Computed values

Formula	Symmetry	Case	Theory	Remark	Formation energy [eV]
Sr$_{2}$Au$_{2}$Al	Fdd2	neutral O in an interstitial position ($\mathrm{O_{i}}$), 30-atom supercell, elemental reference states	r²SCAN	-	-5.03
Mn2NiGe	P4/mmm	neutral Mn-on-Ge antisite, 32-atom cell, from the pure elements	r²SCAN	-	0.92
ordered Sn$_{0.3125}$Ge$_{0.5625}$Si$_{0.125}$	Cm	neutral Sn-on-Ge antisite (SnGe) (site 7 of 9), 48-atom supercell, elemental reference states	DFT-LDA	-	0.01
Ti$_{2}$Si$_{3}$	P6$_{3}$/mmc	neutral Ti-site vacancy (VTi), supercell of 40 atoms, under silicon-rich conditions	r2SCAN+rVV10	-	2.29
CdZnGeO$_{4}$	Cm	neutral Cd-site vacancy (VCd) (5-fold site), 28-atom supercell, elemental reference states	r2SCAN+D3(BJ)-ATM	-	4.82
In4GaAl2As7	R3m	neutral F interstitial, 42-atom cell, from the pure elements	DFT-LDA	doubtful: it includes the strain energy of another functional's geometry	-2.49
Ba3CaF8	I4/mmm	neutral Ca-on-Ba antisite (site 2 of 2), 24-atom cell, from the pure elements	r²SCAN	-	0.26
Al$_{8}$P$_{6}$AsSb	Amm2	neutral As-on-P antisite (AsP) (site 3 of 3), 32-atom supercell, elemental reference states	GGA-PBEsol	-	0.25
Hf$_{6}$Zr$_{2}$N	Fm$\bar{3}$m	neutral Hf-site vacancy (VHf), 36-atom supercell, elemental reference states	DFT-LDA	doubtful: it includes the strain energy of another functional's geometry	2.89
MgCd3Se2Te2	P3m1	neutral Te vacancy (site 3 of 4), 48-atom cell, from the pure elements	GGA-PBEsol	-	3.10
MgAl$_{2}$Se$_{4}$	P$\bar{4}$2m	neutral Se-on-Mg antisite (SeMg), 28-atom supercell, elemental reference states	GGA-PBEsol	-	3.68
K$_{2}$Y$_{4}$Cu$_{4}$Se$_{9}$	C2/m	neutral Cu interstitial ($\mathrm{Cu_{i}}$), 38-atom supercell, elemental reference states	GGA-PBEsol	doubtful: it relaxed to a cell whose proportions differ from the given one's by over 8%	1.22
Sr$_{2}$AlBiO$_{6}$	I4/m	neutral O-site vacancy (VO) (6-fold site), 30-atom supercell, elemental reference states	GGA-PBEsol	-	2.64
Au$_{5}$GaSn$_{4}$	P1	neutral Sn-on-Au antisite (SnAu) (site 5 of 5), 30-atom supercell, elemental reference states	r2SCAN-L	doubtful: it includes the strain energy of another functional's geometry	0.83
Ta6Mo5Co	Immm	neutral C interstitial, 24-atom cell, from the pure elements	DFT-LDA	doubtful: it includes the strain energy of another functional's geometry	-0.31
Sr$_{3}$Pd$_{6}$Bi$_{2}$Sb	P$\bar{3}$m1	neutral Sb-on-Bi antisite (SbBi), 36-atom supercell, elemental reference states	MACE-MPA-0 (machine-learned potential)	-	-0.32
Sc$_{3}$Ru$_{2}$Au	P4/mmm	neutral C in an interstitial position ($\mathrm{C_{i}}$), 24-atom supercell, elemental reference states	r2SCAN+SOC	-	0.52
ordered Cd$_{0.2}$Hg$_{0.8}$Te	I$\bar{4}$	neutral Te interstitial ($\mathrm{Te_{i}}$), 30-atom supercell, elemental reference states	r2SCAN+rVV10+SOC	doubtful: it includes the strain energy of another functional's geometry	1.30
primitive-mixed CuAu copper zinc tin sulfide	-	neutral Sn-site vacancy (VSn), 32-atom supercell, elemental reference states	LAK	doubtful: it includes the strain energy of another functional's geometry	3.21
BeO	P63/m	neutral Be vacancy, 36-atom cell, Be-rich	GGA-PBEsol	-	8.87
RhAg$_{3}$Zn$_{4}$	P4/mmm	neutral Zn-on-Ag antisite (ZnAg) (14-fold site), 32-atom supercell, elemental reference states	r²SCAN	-	0.05
K$_{2}$NaInI$_{4}$	P2/m	neutral K-site vacancy (VK) (site 1 of 2), 32-atom supercell, elemental reference states	GGA-PBEsol	-	2.90
WMnPd$_{14}$	P4/mmm	neutral Pd-site vacancy (VPd) (site 3 of 5), 32-atom supercell, elemental reference states	r2SCAN+rVV10	-	1.85
SrPb$_{2}$SnTe$_{4}$	P4/mmm	neutral Sr-site vacancy (VSr), 32-atom supercell, elemental reference states	HSE	doubtful: it includes the strain energy of another functional's geometry	5.27
LaIr$_{2}$Al$_{3}$	Cmcm	neutral Al interstitial ($\mathrm{Al_{i}}$), 24-atom supercell, elemental reference states	SOGGA	doubtful: it includes the strain energy of another functional's geometry	1.53
La$_{2}$Co$_{2}$Si	R$\bar{3}$m	neutral La-site vacancy (VLa), 35-atom supercell, elemental reference states	GGA-PBEsol	-	2.40
Hf$_{2}$V$_{3}$Fe	R$\bar{3}$m	neutral Hf-on-Fe antisite ($\mathrm{Hf_{Fe}}$), 24-atom supercell, elemental reference states	r²SCAN	-	1.82
Cd$_{2}$Zn$_{2}$S$_{3}$Te	Pm	neutral Zn-on-Cd antisite (ZnCd) (next to 3 S and 1 Te), 32-atom supercell, elemental reference states	r²SCAN	-	-0.27
ZnInNO	Pca2$_{1}$	neutral In-site vacancy (VIn), 32-atom supercell, elemental reference states	HSE	doubtful: it includes the strain energy of another functional's geometry	5.96
Cd6SeTe5	P1	neutral Te vacancy (site 4 of 5), 24-atom cell, from the pure elements	HSE	-	2.78
AgCu$_{2}$	C2/m	neutral Cu-on-Ag antisite (CuAg) (12-fold site), supercell of 36 atoms, under silver-rich conditions	PET-MAD-S 1.6 (machine-learned potential)	-	0.27
Ni3In2Bi	P-6m2	neutral Bi-on-Ni antisite, 36-atom cell, from the pure elements	N12	doubtful: it includes the strain energy of another functional's geometry	3.14